| Crystal | Symmetry | System | Method | Result |
|---|---|---|---|---|
| Ca5Ag4Zn | - | (101) film, about 7 Å thick ({510} on the underlying cubic axes), with Au for the outermost Ag | HISS+SOC | density of states within about 0.2 eV of the Fermi level 0.444 states/eV per atom |
| TaRuCoGa | F-43m, cubic | neutral ruthenium-on-cobalt antisite defect, relative to the pure elements, supercell of 32 atoms | r²SCAN | formation energy -0.8 eV |
| WSSe | - | antimony atom occupying a tungsten lattice site (next to 4 S and 2 Se) in a sheet, 8.33% Sb doping | GFN1-xTB (tight binding) | calculated gap between filled and empty levels 0.000 eV |
| La2MnRh3Sb4 | P-4m2, tetragonal | neutral antimony-on-rhodium antisite defect (4-fold site), relative to the pure elements, supercell of 30 atoms | PET-OMat-S (machine-learned potential) | formation energy 1.9 eV |
| TaWGe | P-62m, hexagonal | (10-10) surface plane, 6.1 Å slab | HSE06 | density of states within about 0.2 eV of the Fermi level 0.499 states/eV per atom |
| Na2PdCl6 (sodium hexachloropalladate) | - | nanosheet | r²SCAN | lattice constant a 6.710 Å; height between the outermost atoms 2.705 Å |
| NaH2I | P21/m, monoclinic | nanosheet, 2L | rev-vdW-DF2 | electron affinity 1.6 eV |
| CoAg3Cu2 | C2/m, monoclinic | (110) surface plane, 10.3 Å slab | vdW-DF-C09 | density of states within about 0.2 eV of the Fermi level 0.828 states/eV per atom; spin polarisation near the Fermi level -61.65 %; largest spin moment on one atom 1.758 μB |
| In2AlN2As | Imm2, orthorhombic | - | GGA-PBEsol | density of states within about 0.4 eV of the Fermi level 0.046 states/eV per atom |
| MnCrPt6 | P4/mmm | - | HSE12s | magnetic moment 1.1 μB per atom |
| Pd3Cu2In | C2/m, monoclinic | - | HSE06 | density of states within about 0.4 eV of the Fermi level 0.225 states/eV per atom |
| CaLaPt2Ni6B2 | P6/mmm, hexagonal | neutral lanthanum-on-platinum antisite defect, cell size N_atoms = 36 | r2SCAN+rVV10 | density of states within about 0.4 eV of the Fermi level 0.389 states/eV per atom |